DFT results

GaIn4As3Bi2 (R3m, rhombohedral)
functional: TPSS
remark: doubtful: it includes the strain energy of another functional's geometry
formation energy: -0.1 eV per atom

CsYLuF7 (Amm2)
functional: SOGGA
formation energy: -3.8 eV per atom

PtCo3N (Pm-3m, cubic)
functional: DFT (LDA)
remark: doubtful: it includes the strain energy of another functional's geometry
formation energy: -0.1 eV per atom

AlZn2NaS4 (I-42m, tetragonal)
functional: MACE-MPA-0 (machine-learned potential)
formation energy: -1.0 eV per atom

Cd2PbSeTe2 (P3m1, trigonal)
functional: r²SCAN+rVV10
formation energy: -0.5 eV per atom

AlRu2Sc3 (P4/mmm, tetragonal)
functional: r²SCAN+D3(BJ)
formation energy: -0.7 eV per atom

WAl5 (R-3c)
functional: MS1
formation energy: -0.2 eV per atom

TiZnF6 (P-1, triclinic)
functional: DFT (PBEsol)
formation energy: -3.0 eV per atom

orthorhombic SnMgN2
functional: PET-OMAD-S+D3(BJ) (machine-learned potential)
formation energy: -0.6 eV per atom

PtRh2Ru3 (P3m1, trigonal)
functional: DFT (PBEsol)
formation energy: 0.0 eV per atom

La4SrBa2O9 (R3, rhombohedral)
functional: DFT (r2SCAN)
formation energy: -3.3 eV per atom

In6NPSb4 (Pmm2, orthorhombic)
functional: SOGGA
formation energy: 0.1 eV per atom